DFT results

At the r²SCAN level, ordered Ga0.5Al0.5N in P4/mmm, No. 123 (-3% uniaxial deformation along [100]) (remark: doubtful: the differences between the cells may be largely numerical noise or rounding) shows a minimum optical phonon frequency ω_min at the Γ point (imaginary modes negative) of 234.6 cm^-1.
According to PBEsol, In4Al2NAs5 in Pm, No. 6 (remark: without LO-TO splitting) has a top zone-centre optical mode of 480 cm^-1.
At the PBEsol level, TaNb3Pt in Cm shows a longitudinal sound velocity vl (polycrystalline) of 4.943 km/s, a polycrystalline transverse sound velocity of 2.438 km/s and a Debye temperature ΘD from the average sound velocity of 317.8 K.
At the MACE-MPA-0 (machine-learned potential) level, BiGaO3 in Cm (+2% biaxial strain in the (001) plane) shows a strain energy of 5.974 meV per atom and a mean biaxial stress (tension positive) of 3.295 GPa.
According to r2SCAN+rVV10, FrAlS2 in C2/c, No. 15 has a volume per atom of 31.2 Å^3/atom.
At the HSE06 level, LaPdGa2Si in Imm2, No. 44 shows an E_f of -0.85 eV/atom.
According to r²SCAN, Ta2Pd in I4/mmm, No. 139 has a volume per atom of 16.8 Å^3/atom.
At the HSE06 level, Ta2NbRu6Pt3 in C2/m, No. 12 (at a pressure of 6 GPa) shows a calculated energy band gap of 0.00 eV.